DFT results

Q: What does rev-vdW-DF2 give for WTi2S2Te4 (P3m1)?
A: The N(E) within ~0.2 eV of E_F is 0.766 states/eV per atom.

Task: estimate the GGA-PBEsol result for Cd2Be4Se3Te3 (P3m1, no. 156) (remark: without LO-TO splitting).
Answer: top zone-centre optical mode 544 cm⁻¹

Task: estimate the HSE result for Cd2Hg2STe3 (P3m1, no. 156).
Answer: average volume per atom 32.9 A^3/atom

Q: What does WC give for CsRbLa2O4 (P-6m2, no. 187)?
A: The calculated energy band gap is 3.03 eV.

Task: estimate the LDA result for Br3F (Cmc2_1, no. 36) (under 4 GPa pressure).
Answer: hole conductivity effective mass (directional harmonic mean) 1.470 m_0

Task: estimate the GGA-PBEsol result for BaCaMn4As4 (Pm, no. 6).
Answer: min. Ca–1NN distance 3.016 Å and distance from calcium to the furthest atom in its first coordination sphere 3.218 Å

Q: What does r²SCAN give for DyAgCu4 (F-43m) (+2% biaxial strain in the (111) plane, other dimensions held)?
A: The magnetic moment is 0.83 μB/atom.
As measured, unstrained DyAgCu4 (AuBe5 type, F-43m) has a saturation moment per atom of 1.47 μB (polycrystal, 4.2 K, extrapolated to infinite field, Faraday magnetization).

Q: What does r²SCAN give for Y6AsP4Bi (C2/m, no. 12) (+1.6% [001] uniaxial strain, lateral dimensions fixed)?
A: The mean distance to the closest neighbouring atom is 2.843 Å, the min. Y–1NN distance is 2.800 Å and the distance from yttrium to the furthest atom in its first coordination sphere is 3.049 Å.